DFT results

[r2SCAN meta-GGA] AuCuZn4 in C2/m: worst-axis resistivity scaling figure of merit ρ_0 × λ = 9.92 ×10⁻¹⁶ Ω m²
[r2SCAN meta-GGA] La2RuZn6 in C2/m (remark: metallic, and in good metals electrons carry most of the heat): B/G = 2.87, longitudinal speed of sound = 3.60 km/s, shear wave velocity = 1.76 km/s, Debye sound velocity v_D = 1.97 km/s, Debye temperature (Θ_D) = 219 K, minimum lattice thermal conductivity κ_min = 0.55 W/m-K
[HSE06 hybrid DFT] MnSTe in P2/m: computed energy gap = 0.0 eV
[r2SCAN+U] RbKNpBr6 in P-31c: neptunium 5f band centre (filled states only, valence band top at zero) = -0.93 eV, Br 4p electron count per atom (filled states) = 5.4, bromine 4p band centre (filled states only, valence band top at zero) = -1.10 eV
[r2SCAN+rVV10 shifted to the HSE06 gap] C12H15NO4S in P-1: photon energy hν at the 1 per micron onset of direct absorption = 4.36 eV, computed absorption onset energy minus bandgap = 0.09 eV, photon energy hν at the 10 per micron onset of direct absorption = 4.36 eV, α_direct at λ = 589 nm = 0.00 per μm, ideal PCE at 0.5 μm absorber thickness (direct transitions only) = 0.0 %
[r2SCAN meta-GGA] Cu4Si4Tb3 in Immm: formation enthalpy = -0.7 eV/atom
[r2SCAN meta-GGA] Au6SnZn in C2/m: interband imaginary permittivity ε″ at 3 eV = 8.8, interband imaginary permittivity ε″ at 5 eV = 4.7
[r2SCAN meta-GGA] cubic O3RuSr in Pm-3m: interband imaginary permittivity ε″ at 0.5 eV = 2.9, interband imaginary permittivity ε″ at 0.75 eV = 0.89, interband imaginary permittivity ε″ at 1 eV = 0.46, interband imaginary permittivity ε″ at 1.25 eV = 0.34, interband imaginary permittivity ε″ at 1.5 eV = 0.33, interband imaginary permittivity ε″ at 2 eV = 0.57
[r2SCAN shifted to the HSE06 gap] Tl2Zn3RuF12 in R-3m: computed absorption onset energy minus bandgap = 0.04 eV, photon energy hν at the 10 per micron onset of direct absorption = 5.08 eV, α_direct at λ = 589 nm = 0.00 per μm, ideal PCE at 0.5 μm absorber thickness (direct transitions only) = 1.6 %
[r2SCAN meta-GGA] Cu2PS4 in I-42m: ω_p = 1.98 eV, rms Fermi velocity ⟨v_F²⟩^(1/2) = 2.06 ×10⁵ m/s, ρλ = 28.2 ×10⁻¹⁶ Ω m², smallest principal plasma frequency = 1.72 eV, maximum plasma frequency = 2.09 eV, ρ × λ (best axis) = 25.8 ×10⁻¹⁶ Ω m²
[r2SCAN meta-GGA] CoInLa2Sn in P4/mmm: La 5d electron count per atom (filled states) = 2.2, normalized first moment of the occupied La 5d projected density of states about E_F = -2.25 eV, La 4f electron count per atom (filled states) = 0.2, normalized first moment of the occupied La 4f projected density of states about E_F = -1.39 eV, Co 3d electron count per atom (filled states) = 8.0, normalized first moment of the occupied Co 3d projected density of states about E_F = -1.98 eV
[r2SCAN meta-GGA] PtZnAl2 in Cmcm: interband imaginary permittivity ε″ at 0.5 eV = 48, interband imaginary permittivity ε″ at 0.75 eV = 25, interband imaginary permittivity ε″ at 1 eV = 18, interband imaginary permittivity ε″ at 1.25 eV = 25, interband imaginary permittivity ε″ at 1.5 eV = 32, interband imaginary permittivity ε″ at 2 eV = 22
[r2SCAN meta-GGA] Ga3Sm5 in I4/mcm: Sm 5d electron count per atom (filled states) = 2.0, normalized first moment of the occupied Sm 5d projected density of states about E_F = -1.46 eV, Ga 4s electron count per atom (filled states) = 1.2, normalized first moment of the occupied Ga 4s projected density of states about E_F = -6.10 eV, Ga 4p electron count per atom (filled states) = 2.4, normalized first moment of the occupied Ga 4p projected density of states about E_F = -1.52 eV
[HSE06 hybrid DFT] Li2MgGeCl6 in R3: computed energy gap = 4.9 eV
[r2SCAN meta-GGA] CdO6P2Rb2 in R-3m: formation enthalpy = -2.2 eV/atom
[r2SCAN+rVV10] C16H18ClN3O2 in P-1: average volume of carbon atoms by Bader partitioning = 9.8 Å3, average volume of hydrogen atoms by Bader partitioning = 5.0 Å3, average volume of oxygen atoms by Bader partitioning = 20.6 Å3, average volume of nitrogen atoms by Bader partitioning = 13.4 Å3, average volume of chlorine atoms by Bader partitioning = 34.9 Å3
[r2SCAN meta-GGA] HfMg in Pmmn: interband imaginary permittivity ε″ at 3 eV = 16, interband imaginary permittivity ε″ at 5 eV = 4.3
[r2SCAN+rVV10] AgBiCa2Se4 in P2/m: average volume per atom = 25 Å^3/atom
[r2SCAN meta-GGA] La2PdRh4Sb3 in P-4m2: Pd 4d electron count per atom (filled states) = 9.3, normalized first moment of the occupied Pd 4d projected density of states about E_F = -2.72 eV, Sb 5s electron count per atom (filled states) = 1.5, normalized first moment of the occupied Sb 5s projected density of states about E_F = -10.24 eV, Sb 5p electron count per atom (filled states) = 3.3, normalized first moment of the occupied Sb 5p projected density of states about E_F = -3.86 eV
[r2SCAN+rVV10] CeK4Pr3S8 in R-3m: formation enthalpy = -2.1 eV/atom
[r2SCAN meta-GGA] CrGeRh2 in I4/mmm: N(E_F) = 0.37 per eV per atom
[r2SCAN meta-GGA] SrLaGaGe in Amm2: average volume per atom = 28 Å^3/atom
[r2SCAN meta-GGA] Ca3PtSn5 in P-62m: worst-axis resistivity scaling figure of merit ρ_0 × λ = 27.2 ×10⁻¹⁶ Ω m²
[r2SCAN meta-GGA] CN2O3Y6 in C2/m: volume-normalised absorption cross-section of a small spherical particle in water over 400–700 nm = 14 μm²/μm³, volume-normalised absorption cross-section of a small spherical particle in water over 700–1350 nm = 39 μm²/μm³